Computed values

compound & space group & method & volume per atom [Å3/atom] \\
\hline
Cu5Ni2Al & C2/m, no. 12 & PET-OMat-S (machine-learned potential) & 12 \\